Simulation summary

Crystal; System; Functional; Remark; ¹⁷O C_Q [MHz]
amorphous InGaZnO4 of low density (5.24 g/cm³); "O atom (bonded to 1 In, 1 Ga and 1 Zn; 3.15 Å from the defect) at interstitial H (charge -1; as H on metal; nearest metals Ga at 1.6 Å, Zn at 1.8 Å, Ga at 3.0 Å, Zn at 3.2 Å and Ga at 3.3 Å)"; HSE06 on r²SCAN geometries; "such values missed their lab check; a learned potential made the glass; usually not the lowest form at this charge"; -4.85